[LDA] Al6CoCuPt (P4mm): electronic density of states near the Fermi level (within about 0.2 eV) = 0.480 states/eV per atom
[HSE06] AgVO3 (C2/m), on the lattice of AgTaO3: E_onset (α = 10 μm⁻¹) = 3.582 eV, reflectance R at λ = 589 nm = 18.11 %, 589 nm refractive index = 2.482, optical constant k at λ = 589 nm = 0.000, 193 nm refractive index = 2.070, optical constant k at λ = 193 nm = 1.037
[MS1] Fe5Pt4Pd (Pmmm): electronic density of states near the Fermi level (within about 0.2 eV) = 0.588 states/eV per atom, spin polarization near EF = -42.94 %, largest on-site spin moment = 3.141 μ_B
[r2SCAN] BiCa2O6Os (R-3): net magnetization = 0.30 μ_B/atom
[PBEsol] HfSeCl2 (R3m): static relative permittivity = 27.4
[r2SCAN] Ga4Sb2SnTe (Fmm2), (001) in-plane biaxial strain of +0.8%: atomic volume = 29.7 Å³ per atom
[HSE06] Mg3Se5TeZn3 (P3m1) (remark: doubtful: it includes the strain energy of another functional's geometry): E_f = -1.08 eV per atom
[LDA] CdHgMgSe3 (P3m1): atomic volume = 27.2 Å³ per atom
[HSE06+D3(BJ)] C6F6 (P2_1/c): calculated Eg = 4.75 eV [expt.: C6F6 (fluorographene): optical gap = 3.8 eV (298 K, sheets dispersed in acetone, band-to-band emission peak, photoluminescence)]
[PBEsol] BaLiSi (P6_3/mmc): bulk modulus B = 29 GPa
[GFN1-xTB (tight binding)] Nb2MoReSe8 (P3m1), -1% biaxial strain in the (0001) plane (remark: doubtful: it relaxed to a cell whose proportions differ from the given one's by over 8%): atomic volume = 18.2 Å³ per atom
[RS-DDH] C6H2B2Cl2O4 (P-1): calculated Eg (direct) = 6.136 eV